DFT results

PBE+D3(BJ) predicts that an atomically thin sheet of HfZrSe₂Te₂ (space group #12) (1-layer) (remark: doubtful) has a density of electronic states g(E) within roughly 0.2 eV on either side of the Fermi level of 0.194 states/eV per atom.
PBE gives PdNiSi₂ (space group #31) a density of electronic states g(E) within roughly 0.2 eV on either side of the Fermi level of 0.308 states/eV per atom, a Voigt–Reuss–Hill shear modulus of 64.69 GPa and a VRH-averaged elastic modulus E of 170.6 GPa.
WC gives a (001) film of VW2 (about 13 Å thick ({110} on the underlying cubic axes), with Cr for the outermost W) a density of electronic states g(E) within roughly 0.2 eV on either side of the Fermi level of 0.891 states/eV per atom.
rev-vdW-DF2 predicts that PtPdSi₂ (space group #11) has a density of electronic states g(E) within roughly 0.2 eV on either side of the Fermi level of 0.248 states/eV per atom.
PBEsol predicts that Pt2Si3 (space group P63/mmc) has a density of electronic states g(E) within roughly 0.2 eV on either side of the Fermi level of 0.309 states/eV per atom.
WC gives a (100)-oriented surface of anti-rutile dititanium nitride (film 9.9 angstroms in thickness) a density of electronic states g(E) within roughly 0.2 eV on either side of the Fermi level of 1.073 states/eV per atom.
PBE gives a (110)-oriented surface of rock-salt scandium bismuthide (film 14.7 angstroms in thickness) a density of electronic states g(E) within roughly 0.2 eV on either side of the Fermi level of 0.306 states/eV per atom.
PBE predicts that a (100)-oriented surface of D022 niobium trialuminide (film 5.8 angstroms in thickness) has a density of electronic states g(E) within roughly 0.2 eV on either side of the Fermi level of 0.669 states/eV per atom.
r2SCAN predicts that rock-salt ZrN (space group Fm-3m) has a density of electronic states g(E) within roughly 0.2 eV on either side of the Fermi level of 0.326 states/eV per atom and an average Fermi velocity of 10.40 10⁵ m/s.
r2SCAN predicts that the (101) surface of gamma-TiAl (space group P4/mmm) (4.6 Å film) has a density of electronic states g(E) within roughly 0.2 eV on either side of the Fermi level of 1.410 states/eV per atom.
PBE+D3(BJ) predicts that a (010)-oriented surface of AgInSn (space group #8) (film 10.6 angstroms in thickness) (remark: doubtful) has a density of electronic states g(E) within roughly 0.2 eV on either side of the Fermi level of 0.382 states/eV per atom.
PBE gives MnFeCo (space group Fmm2) a density of electronic states g(E) within roughly 0.2 eV on either side of the Fermi level of 1.412 states/eV per atom, an average Fermi velocity of 2.452 10⁵ m/s, a spin polarization P close to the Fermi level of 18.31 % and a largest on-site spin moment of 2.289 Bohr magnetons.
LDA gives the (010) surface of Hf2Ti7 (space group Amm2) (13.6 Å film) a density of electronic states g(E) within roughly 0.2 eV on either side of the Fermi level of 1.387 states/eV per atom.
PBE gives the (11-20) surface of ZrNbN2 (space group P-6m2) (9.2 Å film) a density of electronic states g(E) within roughly 0.2 eV on either side of the Fermi level of 0.565 states/eV per atom.
r2SCAN gives a (100) slab of ZrTiSi₂ (slab thickness of about 10 Å, indexed in the ordered cell, Zr atoms nearest the surface replaced with Ta) a density of electronic states g(E) within roughly 0.2 eV on either side of the Fermi level of 0.469 states/eV per atom.
PBE gives a (101)-oriented surface of tungsten digermanide (space group #139) (film 9.3 angstroms in thickness) a density of electronic states g(E) within roughly 0.2 eV on either side of the Fermi level of 0.419 states/eV per atom.
LDA predicts that a (11-20)-oriented surface of VMoN₂ (space group #194) (film 4.2 angstroms in thickness) has a density of electronic states g(E) within roughly 0.2 eV on either side of the Fermi level of 0.759 states/eV per atom.
r2SCAN+SOC predicts that the (110) surface of TiMoRe2 (space group Fm-3m) (8.8 Å film) has a density of electronic states g(E) within roughly 0.2 eV on either side of the Fermi level of 0.770 states/eV per atom.
r2SCAN gives a (10-10)-oriented surface of 1T-palladium ditelluride (film 7.1 angstroms in thickness) a density of electronic states g(E) within roughly 0.2 eV on either side of the Fermi level of 0.214 states/eV per atom.
optB88-vdW gives a (110) film of TaC (about 8 Å thick, with Nb for the outermost Ta) a density of electronic states g(E) within roughly 0.2 eV on either side of the Fermi level of 0.358 states/eV per atom.
PW91 gives a (11-20)-oriented surface of Tl₂VCS (space group #187) (film 6.8 angstroms in thickness) a density of electronic states g(E) within roughly 0.2 eV on either side of the Fermi level of 0.496 states/eV per atom and a spin polarization P close to the Fermi level of 58.42 %.
LDA gives WC-type molybdenum phosphide a density of electronic states g(E) within roughly 0.2 eV on either side of the Fermi level of 0.383 states/eV per atom and an average Fermi velocity of 6.322 10⁵ m/s.
PBEsol+D3(BJ) gives a (010)-oriented surface of Li₃Mg₂ (space group #12) (film 9.6 angstroms in thickness) a density of electronic states g(E) within roughly 0.2 eV on either side of the Fermi level of 0.488 states/eV per atom.
PBE predicts that the (11-20) surface of FeCoSi4 (space group R-3m) (3.8 Å film) (remark: doubtful) has a density of electronic states g(E) within roughly 0.2 eV on either side of the Fermi level of 0.793 states/eV per atom.